{"compound": "alpha-aluminum(III) oxide", "space_group": "R3̄c", "system": "interstitial Au atom", "method": "r2SCAN meta-GGA", "remark": "the guest may have taken a host atom's site", "nearest-neighbour Au–O distance, charge state +5 [Å]": 1.96, "nearest-neighbour Au–O distance, charge state +4 [Å]": 1.97, "nearest-neighbour Au–O distance, charge state +3 [Å]": 2.03, "nearest-neighbour Au–O distance, charge state +2 [Å]": 2.04, "nearest-neighbour Au–O distance, charge state +1 [Å]": 2.03}